First-principles data

Calculations on the PtH3F3···BH2F product complex formed by gas-phase ligand exchange between PtH2F4 and BH3 (singlet) with ωB97X-D3(BJ) yield a r(B–F) for the bond made in the reaction of 1.40 angstrom and a B-F Mayer bond order (bond formed by the reaction) of 0.88.
With ωB97X-D3(BJ), we obtain for the transition state for the gas-phase ligand-exchange reaction PtF6 + BCl3 → PtClF5 + BCl2F (triplet path, step 2 of 2) a r(B–F) for the bond made in the reaction of 1.35 angstrom and a B-F Mayer bond order (bond formed by the reaction) of 1.03.